DFT results

Within transition-state theory on r2SCAN+rVV10 (no better than guessing on published processes), the initial uptake of HfCl4 after the inhibitor (dimethylamino)trimethylsilane (100 Pa; a layer with a one-molecule gap in each cell wherever it stays, which leaves NiSi(010) with none) on bare NiSi(010), in the setting Pnma, whose b is the shortest axis versus amorphous SiO2 with 4.1 OH per nm² (p_precursor = 10 Pa) (remark: this method missed its lab check on sticking probabilities; first steps on ideal surfaces, not a film's selectivity; one patch of a glass that a learned potential made; the slab has a lower form; this approach missed its lab check on selectivity; uptake on NiSi(010) may be too high; uptake on SiO2 may be too high) is found to have a log10(rate on NiSi(010) / rate on SiO2) at 150 °C of 1.5 and a log10(rate on NiSi(010) / rate on SiO2) at 250 °C of 2.0.